Relaxed structures from a DFT study of an N dangling bond (backed by three Ga) near the interface of Si3N4 on GaN(1-100)

They can include metastable forms and reference structures, such as a clean host or a free molecule. Learned potentials proposed many of the starting structures, and made any amorphous part.

A periodic cell (Ga80H17N150Si50, charge -1), relaxed in r2SCAN:
297
Lattice="12.7344 0 0 0 10.3688 0 -0.7444 -0.0573 24.4299" pbc="T T T"
Ga 4.693 2.411 0.456
Ga 10.932 2.432 0.535
Ga 7.786 2.549 0.455
N 4.552 4.461 0.53
N 1.42 9.604 0.619
Ga 1.464 2.522 0.668
N 1.288 4.569 0.701
N 7.69 4.587 0.702
N 10.843 9.685 0.697
N 10.826 4.454 0.754
Ga 1.273 7.687 0.917
Ga 4.562 7.746 0.935
Ga 10.822 7.726 0.934
N 4.731 9.684 0.858
Ga 7.715 7.797 0.961
N 7.767 9.657 0.959
Ga 12.525 10.328 1.517
N 3.092 1.925 1.604
N 9.343 1.944 1.55
N 12.541 1.916 1.56
N 6.247 1.984 1.583
Ga 2.953 5.13 1.575
Ga 3.042 10.332 1.638
Ga 6.111 5.125 1.686
Ga 9.267 5.134 1.74
Ga 12.436 5.141 1.696
Ga 9.288 10.35 1.705
Ga 6.282 0.021 1.75
N 2.909 7.081 1.754
N 6.101 7.05 1.836
N 9.282 7.061 1.877
N 12.412 7.098 1.85
Ga 9.337 2.543 3.435
Ga 12.518 2.537 3.434
Ga 3.023 2.556 3.444
Ga 6.18 2.557 3.445
N 2.968 4.51 3.444
N 12.528 9.715 3.427
N 6.126 4.5 3.515
N 12.489 4.489 3.518
N 2.972 9.695 3.477
N 9.303 4.486 3.553
Ga 2.938 7.732 3.567
Ga 6.13 7.758 3.605
Ga 9.307 7.758 3.634
Ga 12.473 7.758 3.619
N 6.148 9.712 3.6
N 9.372 9.711 3.575
N 1.398 1.93 4.372
N 4.587 1.93 4.416
N 7.76 1.924 4.412
N 10.938 1.925 4.398
Ga 1.37 5.139 4.4
Ga 4.537 5.153 4.424
Ga 1.375 10.345 4.377
Ga 4.552 10.347 4.438
Ga 10.962 10.344 4.423
Ga 10.903 5.14 4.457
Ga 7.714 5.151 4.456
N 1.351 7.096 4.483
N 4.522 7.104 4.495
N 7.71 7.099 4.527
N 10.9 7.093 4.536
Ga 7.761 10.338 4.451
Ga 1.386 2.558 6.231
N 1.374 9.701 6.231
Ga 4.572 2.57 6.256
Ga 7.749 2.561 6.258
Ga 10.934 2.552 6.253
N 1.38 4.511 6.256
N 4.55 4.521 6.273
N 7.721 4.51 6.293
N 10.911 4.502 6.299
Ga 1.362 7.742 6.299
Ga 7.72 7.749 6.332
Ga 10.905 7.739 6.339
Ga 4.54 7.753 6.311
N 4.538 9.708 6.277
N 7.751 9.702 6.286
N 10.957 9.696 6.274
Ga 6.148 -0.016 7.157
N -0.197 1.918 7.19
N 2.972 1.934 7.187
N 6.156 1.939 7.21
N 9.345 1.921 7.195
Ga -0.216 5.135 7.191
Ga 9.31 5.14 7.219
Ga 2.964 5.155 7.199
Ga 6.137 5.159 7.216
N 2.949 7.108 7.223
N 6.125 7.113 7.244
N 9.305 7.093 7.247
N 12.509 7.09 7.221
Ga -0.194 10.332 7.188
Ga 2.948 10.348 7.175
Ga 9.352 10.335 7.166
Ga -0.192 2.535 9.045
Ga 2.981 2.584 9.029
Ga 9.344 2.551 9.043
N -0.21 4.486 9.032
Ga -0.243 7.725 9.039
Ga 2.951 7.756 9.041
N -0.181 9.681 9.029
N 2.957 9.712 9.013
N 6.15 9.725 8.976
N 9.344 9.68 8.985
Ga 6.163 2.592 9.059
N 2.983 4.532 9.052
N 6.144 4.535 9.06
N 9.292 4.499 9.064
Ga 9.284 7.726 9.072
Ga 6.131 7.77 9.068
Ga 4.566 0.034 9.866
Ga 7.755 -0.018 9.869
Ga 10.91 5.094 9.944
N 10.89 7.047 9.938
N 1.351 7.092 9.945
Ga 10.934 10.288 9.907
N 1.418 1.909 9.991
N 7.76 1.945 9.997
N 10.947 1.875 9.968
N 4.554 1.993 10.007
Ga 1.377 5.133 9.958
Ga 4.576 5.176 10.011
Ga 7.708 5.155 10.038
N 4.533 7.128 9.98
N 7.692 7.106 10.037
Ga 1.396 10.324 9.992
N 7.758 9.685 11.639
N 4.614 9.781 11.64
Ga 1.295 7.736 11.747
N 10.947 9.586 11.691
Ga 1.459 2.525 11.832
Ga 10.974 2.457 11.822
N 10.901 4.4 11.751
N 1.406 4.47 11.784
Ga 10.832 7.644 11.758
Ga 4.488 7.823 11.777
Ga 7.799 2.598 11.855
Ga 4.565 2.675 11.868
N 4.609 4.621 11.881
N 7.659 4.55 11.903
Ga 7.649 7.761 11.891
N 1.431 9.693 11.856
Ga 6.225 0.051 12.542
N 6.173 1.973 12.647
N -0.303 6.961 12.631
Ga 9.358 10.146 12.621
N -0.096 1.852 12.75
Ga -0.236 4.961 12.707
N 2.854 7.105 12.703
N 9.383 1.736 12.789
Ga 9.332 4.961 12.785
Ga 2.942 5.17 12.763
N 9.27 6.944 12.766
Ga -0.23 10.247 12.752
Ga 3.137 10.337 12.764
N 6 7.373 12.933
N 3.034 1.931 12.977
Ga 6.121 5.303 13.043
H 6.164 2.151 13.654
N 3.84 9.174 14.144
H 11.966 9.898 14.141
Si 2.669 7.987 14.228
N 8.963 9.204 14.212
N -0.312 4.043 14.348
Si -0.296 7.419 14.298
N 9.299 3.887 14.369
N 3.165 4.351 14.415
Si 9.279 7.547 14.444
Si 5.452 8.561 14.358
N 6.368 9.978 14.37
Si 9.579 2.195 14.509
Si -0.104 2.383 14.459
Si 2.912 2.664 14.649
N 1.055 8.453 14.611
N 6.021 5.002 14.991
N 10.884 7.516 14.962
N 11.166 1.781 15.126
Si 7.873 10.048 15.188
N 1.401 2.146 15.394
N 0.292 6.284 15.415
Si 4.477 4.426 15.524
N 8.425 6.329 15.493
H 11.17 0.867 15.564
N 8.579 1.237 15.626
N 2.876 7.15 15.687
N 4.274 2.654 15.802
Si -0.358 4.824 15.85
N 5.571 7.578 15.752
Si 9.18 4.687 15.855
Si 6.764 6.316 16.041
H 10.939 7.303 15.952
Si 1.274 7.444 16.093
H 7.326 3.521 16.45
N 10.778 4.854 16.511
N 7.682 9.05 16.547
Si 4.192 7.116 16.694
H 6.704 8.82 16.696
N 2.228 0.107 16.893
N 8.251 3.566 16.878
N 4.262 5.372 16.985
Si 1.618 1.754 17.143
H 1.589 4.864 17.113
N 0.646 4.503 17.233
Si 8.649 1.889 17.301
Si 4.426 2.24 17.47
N 0.791 8.018 17.567
H 9.902 9.766 17.567
N 6.609 6.261 17.896
Si 1.038 9.719 17.851
N 12.043 9.949 17.936
N 4.787 0.596 18.019
Si 8.53 9.467 17.95
N 2.85 2.518 18.14
Si 10.858 5.345 18.122
N 3.84 8.098 18.078
Si 3.432 9.841 18.103
N 5.626 3.29 18.23
N 7.74 0.669 18.302
N 0.234 2.003 18.27
N 10.101 2.121 18.276
Si 5.372 5.091 18.252
N 10.901 7.04 18.295
Si 12.079 8.213 18.471
Si 11.499 1.047 18.711
Si 0.371 3.705 18.728
H 2.332 6.202 18.858
Si 6.209 0.276 19.032
N 9.33 5.135 18.972
N 8.46 8.078 18.961
N 11.577 4.229 19.238
N 2.087 9.848 19.236
Si 6.858 7.513 19.298
Si 9.963 3.524 19.418
Si 9.537 6.843 19.392
Si 3.42 7.001 19.419
N 6.034 9.007 19.413
N 4.758 5.85 19.707
Si 5.806 2.771 19.905
Si 2.764 2.888 19.866
N 1.572 4.171 19.913
H 7.512 4.365 19.895
N -0.149 8.364 20.078
H 5.391 8.954 20.202
N 11.035 0.447 20.357
N 6.023 1.177 20.504
N 4.321 3.268 20.493
Si 1.482 8.933 20.523
N 6.963 3.845 20.583
N 2.817 7.832 20.815
N 9.453 2.834 20.934
N 2.127 1.816 21.015
H 12.065 3.367 20.98
N 9.989 6.888 21.005
N 6.885 7.226 21.017
Si 4.781 4.797 21.12
H 10.7 6.181 21.213
Si 11.864 9.499 21.174
H 7.042 6.271 21.303
H 2.811 1.19 21.423
N -0.633 2.517 21.531
Si 1.743 4.981 21.469
Si 10.615 1.701 21.559
N 0.687 9.786 21.806
Si 8.021 3.235 21.885
N 3.344 5.195 21.88
Si 0.953 2.318 22.154
Si 5.895 0.988 22.308
N 1.152 6.392 22.354
Si 9.779 7.827 22.385
H 11.55 3.886 22.497
Si 2.611 7.46 22.512
Si 6.927 8.282 22.479
N 10.976 9.058 22.541
N 8.515 9.028 22.618
N 5.696 9.568 22.605
N 1.196 3.919 22.659
N 5.575 4.846 22.691
N 7.118 2.101 22.898
N 8.441 4.607 22.857
N 11.44 4.839 22.859
N 2.679 9.183 23.107
N 10.135 1.315 23.195
N 4.428 1.25 23.302
Si 0.318 5.199 23.431
Si 4.066 5.285 23.436
Si 9.808 10.014 23.397
Si 1.207 10.076 23.388
Si 6.986 5.336 23.539
Si 4.192 9.912 23.532
N 1.014 1.387 23.565
Si 9.943 5.156 23.585
N 9.897 6.819 23.731
N 3.728 6.916 23.683
N 6.89 7.027 23.662
H 0.01 6.79 24.101

A periodic cell (Ga80H17N150Si50, net moment 1 μB), relaxed in r2SCAN:
297
Lattice="12.7344 0 0 0 10.3688 0 -0.7444 -0.0573 24.4299" pbc="T T T"
Ga 4.699 2.405 0.473
Ga 7.787 2.549 0.463
N 4.547 4.457 0.543
Ga 10.93 2.441 0.552
N 1.417 9.603 0.612
Ga 1.463 2.516 0.69
N 10.827 4.46 0.748
N 1.292 4.564 0.682
N 7.688 4.589 0.701
N 10.842 9.689 0.698
Ga 1.269 7.691 0.929
Ga 4.568 7.742 0.927
Ga 10.816 7.731 0.941
N 4.735 9.681 0.855
Ga 7.715 7.801 0.964
N 7.768 9.662 0.95
Ga 12.519 10.328 1.528
N 3.093 1.922 1.61
N 9.343 1.947 1.553
N 12.542 1.916 1.562
N 6.25 1.982 1.587
Ga 2.95 5.128 1.587
Ga 3.049 10.329 1.649
Ga 6.115 5.124 1.699
Ga 9.265 5.136 1.746
Ga 12.435 5.139 1.701
N 2.909 7.08 1.739
Ga 9.285 10.352 1.712
Ga 6.286 0.018 1.759
N 6.099 7.05 1.832
N 12.413 7.098 1.845
N 9.278 7.062 1.877
Ga 9.336 2.543 3.445
Ga 12.519 2.536 3.446
N 2.965 4.509 3.444
N 12.528 9.713 3.425
Ga 3.024 2.554 3.456
Ga 6.181 2.555 3.454
N 6.126 4.498 3.518
N 12.49 4.488 3.514
N 2.973 9.691 3.477
N 9.303 4.486 3.553
Ga 2.939 7.729 3.567
Ga 6.129 7.756 3.608
Ga 9.305 7.757 3.639
Ga 12.472 7.757 3.623
N 6.149 9.71 3.599
N 9.371 9.71 3.574
N 1.399 1.928 4.373
N 4.588 1.927 4.418
N 7.76 1.922 4.414
N 10.938 1.924 4.399
Ga 1.369 5.138 4.407
Ga 4.537 5.151 4.431
Ga 1.375 10.343 4.382
Ga 4.554 10.344 4.444
Ga 10.96 10.343 4.427
Ga 10.903 5.139 4.461
Ga 7.715 5.15 4.463
N 1.351 7.095 4.479
N 4.521 7.101 4.492
N 7.708 7.098 4.526
N 10.9 7.092 4.532
Ga 7.76 10.337 4.458
Ga 1.385 2.556 6.238
N 1.374 9.698 6.23
Ga 4.572 2.567 6.262
Ga 7.748 2.559 6.264
Ga 10.933 2.551 6.259
N 1.379 4.509 6.256
N 4.55 4.518 6.274
N 7.721 4.508 6.295
N 10.911 4.5 6.298
Ga 1.362 7.74 6.301
Ga 7.718 7.747 6.335
Ga 10.904 7.737 6.341
Ga 4.539 7.751 6.313
N 4.538 9.705 6.277
N 7.75 9.7 6.287
N 10.956 9.694 6.272
N -0.197 1.916 7.19
N 2.972 1.932 7.187
N 6.156 1.937 7.211
N 9.344 1.919 7.195
Ga -0.217 5.133 7.194
Ga 9.31 5.139 7.223
Ga 2.964 5.153 7.203
Ga 6.136 5.157 7.22
N 2.948 7.105 7.222
N 6.123 7.11 7.244
N 9.304 7.091 7.245
N 12.509 7.088 7.219
Ga -0.194 10.33 7.19
Ga 2.948 10.345 7.178
Ga 9.351 10.333 7.169
Ga 6.148 10.35 7.161
Ga -0.192 2.534 9.046
Ga 9.343 2.55 9.045
Ga 2.981 2.582 9.031
N -0.211 4.485 9.033
Ga -0.244 7.723 9.04
Ga 2.951 7.755 9.042
N -0.181 9.679 9.029
N 2.957 9.71 9.013
N 6.149 9.723 8.977
N 9.343 9.678 8.984
Ga 6.162 2.59 9.062
N 2.983 4.53 9.052
N 6.143 4.533 9.062
N 9.291 4.497 9.065
Ga 9.283 7.724 9.072
Ga 6.13 7.768 9.07
Ga 4.565 0.032 9.868
Ga 7.754 -0.02 9.87
Ga 10.909 5.093 9.944
N 10.889 7.046 9.938
N 1.35 7.091 9.945
Ga 10.933 10.287 9.906
N 1.418 1.908 9.991
N 7.76 1.943 9.998
N 10.947 1.874 9.967
N 4.554 1.991 10.008
Ga 1.377 5.132 9.958
Ga 4.575 5.175 10.012
Ga 7.707 5.154 10.039
N 4.532 7.126 9.981
N 7.691 7.105 10.037
Ga 1.396 10.322 9.992
N 7.756 9.685 11.64
N 4.613 9.779 11.643
Ga 1.295 7.736 11.746
N 10.945 9.586 11.689
Ga 1.458 2.526 11.83
Ga 10.974 2.458 11.819
N 10.9 4.401 11.751
N 1.406 4.471 11.784
Ga 10.83 7.645 11.757
Ga 4.487 7.822 11.778
Ga 7.797 2.598 11.855
Ga 4.567 2.674 11.866
N 4.608 4.622 11.884
N 7.657 4.55 11.906
Ga 7.648 7.761 11.891
N 1.431 9.693 11.857
Ga 6.224 0.051 12.542
N 6.173 1.972 12.649
N -0.304 6.965 12.633
Ga 9.357 10.148 12.617
N -0.097 1.851 12.748
Ga -0.237 4.965 12.701
N 2.852 7.106 12.707
Ga -0.232 10.247 12.746
N 9.383 1.738 12.788
Ga 9.332 4.963 12.783
Ga 2.942 5.172 12.763
N 9.268 6.945 12.77
Ga 3.137 10.336 12.764
N 5.998 7.373 12.938
N 3.035 1.931 12.975
Ga 6.121 5.303 13.042
H 6.164 2.151 13.655
H 11.965 9.894 14.136
Si 2.668 7.99 14.229
N 3.839 9.176 14.151
N 8.966 9.209 14.212
N -0.311 4.044 14.343
Si -0.3 7.428 14.297
N 9.299 3.89 14.371
N 3.163 4.354 14.419
Si 9.277 7.551 14.444
Si 5.452 8.561 14.359
N 6.367 9.978 14.372
Si 9.581 2.198 14.505
Si -0.106 2.383 14.451
Si 2.915 2.665 14.639
N 1.055 8.459 14.619
N 6.02 5.005 14.998
N 10.88 7.52 14.966
N 11.167 1.784 15.128
Si 7.873 10.05 15.184
N 1.404 2.143 15.388
N 0.285 6.292 15.417
H 11.169 0.856 15.536
Si 4.476 4.427 15.524
N 8.425 6.332 15.504
N 8.579 1.24 15.625
N 2.874 7.151 15.691
N 4.278 2.653 15.798
Si -0.363 4.829 15.837
N 5.573 7.581 15.76
Si 9.179 4.691 15.854
Si 6.761 6.315 16.043
H 10.938 7.299 15.954
Si 1.272 7.446 16.093
H 7.326 3.527 16.456
N 10.779 4.853 16.514
N 7.685 9.054 16.547
Si 4.192 7.117 16.692
H 6.708 8.814 16.691
N 2.234 0.104 16.897
N 8.251 3.57 16.885
N 4.259 5.373 16.993
Si 1.624 1.75 17.122
H 1.595 4.862 17.088
N 0.651 4.507 17.215
Si 8.647 1.891 17.292
Si 4.434 2.238 17.459
N 0.797 8.018 17.575
H 9.909 9.77 17.571
N 6.6 6.265 17.917
Si 8.534 9.47 17.944
Si 1.045 9.717 17.853
N 12.049 9.95 17.948
N 4.792 0.599 18.021
N 2.853 2.516 18.126
Si 10.863 5.345 18.121
N 3.842 8.096 18.084
Si 3.441 9.841 18.102
N 5.627 3.292 18.23
N 7.746 0.673 18.303
N 0.241 2.004 18.258
N 10.101 2.121 18.277
Si 5.363 5.094 18.262
N 10.909 7.038 18.305
Si 12.084 8.213 18.474
Si 11.503 1.059 18.691
Si 0.372 3.705 18.695
H 2.316 6.213 18.859
Si 6.217 0.276 19.029
N 9.337 5.135 18.977
N 8.468 8.083 18.961
N 11.585 4.221 19.238
N 2.095 9.851 19.242
Si 6.867 7.52 19.295
Si 9.962 3.526 19.412
Si 9.54 6.845 19.392
Si 3.416 7.001 19.413
N 6.038 9.01 19.412
N 4.725 5.832 19.73
Si 2.773 2.887 19.837
Si 5.818 2.764 19.895
N 1.574 4.168 19.889
H 7.503 4.382 19.903
N -0.149 8.369 20.088
H 5.402 8.959 20.206
N 11.067 0.485 20.37
N 6.037 1.177 20.504
N 4.325 3.249 20.481
Si 1.483 8.937 20.522
N 6.959 3.849 20.587
N 2.808 7.815 20.821
N 9.463 2.848 20.944
H -0.612 3.279 20.873
N 2.158 1.819 21.013
N 9.981 6.89 21.008
N 6.878 7.231 21.014
Si 4.775 4.769 21.128
H 10.679 6.173 21.225
Si 11.871 9.507 21.183
H 7.042 6.277 21.302
H 2.863 1.217 21.424
Si 1.717 4.989 21.424
N -0.6 2.492 21.517
Si 10.601 1.711 21.578
N 0.696 9.796 21.813
Si 8.017 3.242 21.888
N 3.309 5.062 21.92
Si 0.983 2.28 22.15
Si 5.901 0.993 22.306
H 11.527 3.952 22.413
N 1.186 6.381 22.367
Si 9.772 7.834 22.383
Si 2.615 7.503 22.524
Si 6.925 8.288 22.475
N 10.973 9.066 22.537
N 1.099 3.924 22.593
N 8.513 9.038 22.615
N 5.697 9.574 22.603
N 5.563 4.852 22.696
N 11.419 4.87 22.834
N 7.121 2.107 22.899
N 8.432 4.618 22.854
N 2.687 9.197 23.108
N 10.145 1.323 23.204
N 4.43 1.26 23.298
Si 0.286 5.227 23.446
Si 9.806 10.019 23.404
Si 1.213 10.08 23.4
Si 4.057 5.264 23.456
Si 6.98 5.34 23.544
Si 4.206 9.924 23.538
N 1.043 1.396 23.574
Si 9.926 5.167 23.586
N 9.888 6.831 23.733
N 3.722 6.903 23.663
N 6.883 7.032 23.659
H -0.03 6.764 24.106

A periodic cell (Ga80H17N150Si50, charge +1), relaxed in r2SCAN:
297
Lattice="12.7344 0 0 0 10.3688 0 -0.7444 -0.0573 24.4299" pbc="T T T"
Ga 4.693 2.411 0.474
Ga 7.789 2.554 0.469
N 4.55 4.46 0.539
Ga 10.936 2.438 0.55
N 1.417 9.604 0.61
Ga 1.463 2.519 0.687
N 10.831 4.457 0.749
N 1.293 4.566 0.689
N 7.692 4.589 0.705
N 10.844 9.688 0.694
Ga 1.269 7.69 0.924
Ga 4.565 7.743 0.932
Ga 10.819 7.73 0.943
N 4.733 9.683 0.857
Ga 7.711 7.778 0.975
N 7.766 9.641 0.986
N 9.344 1.944 1.55
Ga 12.525 10.329 1.53
N 3.093 1.923 1.607
N 12.543 1.915 1.562
N 6.25 1.982 1.585
Ga 2.951 5.128 1.59
Ga 6.113 5.12 1.701
Ga 12.439 5.137 1.704
N 2.91 7.081 1.737
Ga 3.043 10.332 1.651
Ga 9.301 10.358 1.711
Ga 6.271 0.025 1.766
Ga 9.272 5.13 1.751
N 6.098 7.047 1.833
N 12.412 7.097 1.842
N 9.279 7.061 1.877
Ga 9.338 2.541 3.448
Ga 12.52 2.535 3.447
N 2.966 4.507 3.444
N 12.528 9.711 3.423
Ga 3.023 2.553 3.456
Ga 6.181 2.554 3.457
N 6.127 4.496 3.518
N 12.491 4.487 3.516
N 2.972 9.689 3.476
N 9.305 4.483 3.554
Ga 2.938 7.728 3.567
Ga 6.128 7.752 3.613
Ga 9.306 7.754 3.643
Ga 12.473 7.755 3.622
N 6.151 9.707 3.596
N 9.367 9.709 3.566
N 1.399 1.926 4.373
N 4.588 1.925 4.416
N 7.76 1.92 4.413
N 10.938 1.921 4.398
Ga 1.369 5.136 4.408
Ga 4.537 5.148 4.432
Ga 1.375 10.341 4.383
Ga 4.551 10.343 4.443
Ga 10.961 10.341 4.425
Ga 7.715 5.147 4.464
Ga 10.905 5.136 4.463
N 1.351 7.092 4.477
N 4.52 7.099 4.49
N 7.708 7.095 4.525
N 10.9 7.09 4.531
Ga 7.76 10.337 4.46
Ga 1.386 2.554 6.237
N 1.374 9.695 6.23
Ga 10.933 2.548 6.259
Ga 4.572 2.564 6.262
Ga 7.748 2.557 6.265
N 1.379 4.506 6.256
N 4.549 4.515 6.274
N 7.721 4.505 6.294
N 10.911 4.497 6.299
Ga 1.362 7.737 6.3
Ga 4.538 7.747 6.313
Ga 7.718 7.743 6.335
Ga 10.904 7.734 6.34
N 4.54 9.701 6.275
N 7.75 9.696 6.286
N 10.955 9.691 6.269
N -0.198 1.912 7.189
N 2.972 1.928 7.187
N 6.156 1.933 7.211
N 9.344 1.915 7.196
Ga -0.217 5.13 7.192
Ga 2.964 5.15 7.202
Ga 9.31 5.135 7.221
Ga 6.136 5.153 7.218
N 2.947 7.102 7.221
N 6.123 7.106 7.243
N 9.304 7.087 7.244
N 12.509 7.085 7.218
Ga -0.194 10.328 7.187
Ga 2.948 10.342 7.175
Ga 6.148 10.347 7.161
Ga 9.352 10.33 7.167
Ga -0.192 2.532 9.043
Ga 9.343 2.547 9.043
Ga 2.981 2.579 9.028
N -0.211 4.482 9.033
Ga -0.243 7.721 9.037
Ga 2.949 7.752 9.038
N -0.182 9.677 9.028
N 2.957 9.706 9.012
N 6.15 9.719 8.979
N 9.344 9.674 8.984
Ga 6.161 2.586 9.06
N 2.982 4.527 9.053
N 6.142 4.529 9.061
N 9.291 4.494 9.065
Ga 9.284 7.721 9.068
Ga 6.128 7.764 9.066
Ga 4.563 0.028 9.864
Ga 7.757 -0.024 9.865
Ga 10.909 5.091 9.94
N 10.888 7.044 9.937
N 1.349 7.089 9.946
Ga 10.934 10.287 9.901
N 1.417 1.906 9.992
N 7.76 1.938 9.999
N 10.947 1.872 9.968
N 4.553 1.986 10.009
Ga 1.377 5.13 9.956
Ga 7.707 5.149 10.033
Ga 4.574 5.17 10.008
N 4.531 7.121 9.979
N 7.691 7.1 10.036
Ga 1.396 10.322 9.988
N 7.758 9.679 11.643
N 4.611 9.774 11.642
Ga 10.83 7.646 11.75
Ga 1.294 7.737 11.742
N 10.945 9.587 11.691
Ga 1.458 2.527 11.827
Ga 10.977 2.459 11.815
N 10.9 4.402 11.752
N 1.405 4.473 11.786
Ga 4.482 7.816 11.77
Ga 7.794 2.594 11.851
Ga 4.564 2.671 11.863
N 7.656 4.546 11.905
N 4.606 4.618 11.884
Ga 7.643 7.752 11.879
N 1.432 9.692 11.857
Ga 6.22 0.05 12.525
N -0.31 6.972 12.639
Ga 9.36 10.154 12.605
N -0.097 1.856 12.749
N 6.171 1.967 12.651
Ga -0.236 4.969 12.7
N 2.85 7.108 12.71
Ga -0.228 10.254 12.742
N 9.383 1.736 12.792
Ga 9.33 4.954 12.776
Ga 2.941 5.17 12.762
N 9.268 6.941 12.773
Ga 3.135 10.335 12.761
N 5.997 7.366 12.936
N 3.035 1.928 12.976
Ga 6.119 5.29 13.036
H 6.162 2.15 13.657
H 11.969 9.902 14.133
Si 2.669 7.99 14.231
N 3.849 9.172 14.155
N 8.938 9.201 14.207
N -0.307 4.052 14.346
Si -0.303 7.457 14.293
Si 5.453 8.531 14.344
N 9.294 3.888 14.372
N 3.163 4.351 14.419
Si 9.268 7.529 14.44
N 6.388 9.947 14.354
Si 9.589 2.2 14.503
Si -0.102 2.389 14.452
Si 2.915 2.662 14.638
N 1.059 8.468 14.626
N 6.021 4.995 14.996
N 10.873 7.598 14.972
N 11.17 1.79 15.132
Si 7.867 10.059 15.202
N 1.403 2.147 15.39
N 0.249 6.314 15.421
Si 4.475 4.421 15.523
N 8.422 6.331 15.504
H 11.179 0.867 15.551
N 8.59 1.233 15.634
N 2.866 7.138 15.689
N 4.281 2.648 15.797
Si -0.369 4.834 15.838
N 5.575 7.574 15.76
Si 9.179 4.689 15.853
Si 6.754 6.299 16.038
H 10.931 7.456 15.976
Si 1.266 7.448 16.095
H 7.32 3.515 16.453
N 10.772 4.855 16.511
N 7.681 9.071 16.564
Si 4.186 7.11 16.69
H 6.718 8.763 16.679
N 2.232 0.105 16.895
N 8.246 3.56 16.881
N 4.26 5.368 16.992
Si 1.621 1.752 17.123
H 1.591 4.866 17.09
N 0.644 4.518 17.218
Si 8.653 1.886 17.307
Si 4.431 2.237 17.459
N 0.798 8.015 17.579
H 9.907 9.768 17.593
N 6.607 6.257 17.907
Si 1.044 9.717 17.852
N 12.05 9.948 17.949
N 4.792 0.598 18.019
Si 8.532 9.47 17.966
N 2.852 2.518 18.125
Si 10.859 5.351 18.117
N 3.844 8.096 18.079
Si 3.439 9.842 18.099
N 5.629 3.289 18.234
N 7.744 0.674 18.313
N 0.238 2.009 18.261
N 10.102 2.118 18.282
Si 5.368 5.092 18.258
N 10.9 7.045 18.303
Si 12.086 8.211 18.481
Si 11.509 1.054 18.703
Si 0.368 3.713 18.701
H 2.337 6.202 18.871
Si 6.207 0.274 19.032
N 9.329 5.134 18.968
N 8.454 8.077 18.968
N 11.578 4.231 19.235
N 2.096 9.85 19.239
Si 6.851 7.508 19.292
Si 9.963 3.528 19.416
Si 9.534 6.843 19.395
Si 3.429 7.008 19.419
N 6.028 9.004 19.411
N 4.758 5.851 19.728
Si 2.767 2.891 19.837
Si 5.813 2.762 19.901
N 1.574 4.177 19.891
H 7.496 4.379 19.907
N -0.143 8.361 20.092
H 5.387 8.952 20.202
N 11.061 0.47 20.369
N 6.03 1.173 20.508
N 4.319 3.261 20.478
Si 1.488 8.939 20.523
N 6.951 3.851 20.593
N 2.823 7.827 20.822
N 9.456 2.842 20.937
H -0.635 3.327 20.914
N 2.148 1.826 21.014
N 9.978 6.884 21.008
N 6.887 7.236 21.02
Si 4.796 4.779 21.125
H 10.683 6.173 21.223
Si 11.873 9.502 21.183
H 6.995 6.279 21.318
H 2.853 1.228 21.433
Si 1.732 4.987 21.436
N -0.613 2.507 21.511
Si 10.607 1.71 21.57
N 0.697 9.798 21.81
Si 8.02 3.238 21.889
N 3.332 5.09 21.905
Si 0.967 2.302 22.151
Si 5.899 0.999 22.314
H 11.539 3.949 22.434
N 1.204 6.388 22.372
Si 9.771 7.831 22.383
Si 2.625 7.508 22.525
Si 6.936 8.296 22.478
N 10.977 9.054 22.537
N 1.131 3.931 22.611
N 8.517 9.041 22.618
N 5.709 9.58 22.629
N 5.575 4.859 22.698
N 11.432 4.878 22.84
N 7.12 2.109 22.902
N 8.441 4.611 22.855
N 2.686 9.202 23.108
N 10.146 1.321 23.198
N 4.427 1.262 23.298
Si 0.304 5.221 23.449
Si 9.818 10.019 23.402
Si 1.21 10.087 23.399
Si 4.064 5.272 23.454
Si 6.994 5.328 23.548
Si 4.2 9.929 23.545
N 1.03 1.4 23.569
Si 9.936 5.161 23.589
N 9.87 6.827 23.735
N 3.739 6.914 23.663
N 6.895 7.028 23.657
H -0.023 6.768 24.1
